Computed values

Calculations on Pd in place of one Ta atom 3.3 Å below the N-terminated ε-TaN(10-11) surface with BEEF-vdW on rescaled rev-vdW-DF2 geometries (remark: the same calculation in rev-vdW-DF2 missed its lab check on pure metals) yield an energy to replace one tantalum atom with palladium using the elemental solids as reservoirs of 3.56 eV. With rev-vdW-DF2, we obtain for a single Ga-for-Co substitution 3.8 Å under the mixed Co–Si termination of CoSi₂(110) (remark: this method missed its lab check on pure metals) an energy to replace one cobalt atom with gallium, referred to gaseous GaH₃ less 3/2 H₂ and to ferromagnetic solid cobalt of 0.86 eV. With BEEF-vdW on rescaled rev-vdW-DF2 geometries, we obtain for B in place of one Ti atom 3.1 Å below the Si/Ti-terminated TiSi(210) surface (axes b < c < a, B relaxes off the site) (remark: the same calculation in rev-vdW-DF2 missed its lab check on pure metals; metastable, as the impurity lies lower away from the site) an energy change on replacing one titanium atom with boron drawn from gaseous BH₃ less 3/2 H₂, the removed atom going to solid titanium of 3.59 eV and a solute segregation energy (zero at the corresponding site 5.1 Å deep, negative where this site is more stable) of 0.65 eV. With r2SCAN+rVV10 on rescaled rev-vdW-DF2 geometries, we obtain for Zr in place of one Rh atom 5.2 Å below the Rh(110) surface (remark: the same calculation in rev-vdW-DF2 missed its lab check on pure metals) an energy to replace one rhodium atom with zirconium using the elemental solids as reservoirs of -2.33 eV. With RPBE on rescaled rev-vdW-DF2 geometries, we obtain for In in place of one Ti atom 1.0 Å below the Si-terminated C49-TiSi2(021) surface (axes a < c < b, In relaxes off the site) (remark: the same calculation in rev-vdW-DF2 missed its lab check on pure metals; the real surface would probably be partly covered by its own adatoms) an energy change on replacing one titanium atom with indium drawn from gaseous InH₃ less 3/2 H₂, the removed atom going to solid titanium of 0.36 eV. Calculations on H in place of one Ru atom 4.2 Å below the Ru(0001) surface (H sits at the side of the vacancy, whose formation is included) with BEEF-vdW on rescaled rev-vdW-DF2 geometries (remark: the same calculation in rev-vdW-DF2 missed its lab check on pure metals) yield a substitutional energy of H in place of Ru (H from ½ H₂ gas, Ru to bulk Ru) of 2.67 eV. Calculations on substitutional S at a top-layer Al site of the Al-terminated NiAl(100) surface with rev-vdW-DF2 (remark: this method missed its lab check on pure metals; the clean slab may be magnetic; metastable, as the impurity lies over 1 eV lower away from the site) yield a substitution energy of S for Al (S referenced to gas-phase H₂S minus H₂, Al to solid Al) of 0.05 eV.